{"compound": "Mo2TiS8", "space_group": "P-3m1", "method": "rev-vdW-DF2", "remark": "doubtful: the gap is so narrow that the bands may be inverted", "electron band mass [m_0]": 2.48}
{"compound": "Hf3Si3N8", "space_group": "R3", "method": "MS2", "electron band mass [m_0]": 0.97}
{"compound": "ordered ZnS0.5Se0.25Te0.25", "space_group": "P3m1", "method": "GLLB-SC", "electron band mass [m_0]": 0.16}
{"compound": "C3H3BrN2O3", "space_group": "P21/m", "method": "SCAN+rVV10", "electron band mass [m_0]": 3.83}
{"compound": "MgTlAlTe4", "space_group": "I-4", "method": "mTASK", "electron band mass [m_0]": 0.36}
{"compound": "PdBaO3", "space_group": "P63/mmc", "method": "SCAN", "electron band mass [m_0]": 1.05}
{"compound": "Rb3KZn2Pb2", "space_group": "Pm", "system": "-2.25% biaxial strain in the (001) plane", "method": "GLLB-SC", "electron band mass [m_0]": 0.53}
{"compound": "Be3Pb3S2Se4", "space_group": "Cm", "system": "under uniaxial strain of +1.5% in the [010] direction", "method": "TASK", "remark": "doubtful", "electron band mass [m_0]": 1.06}